Computed values

Task: estimate the PET-MAD (a learned potential) result for the O-decorated (10-11) grain boundary of Ru (interstitial site no. 1).
Answer: segregation energy per defect -1.12 eV, boundary energy -0.96 J/m² and excess volume 0.573 Å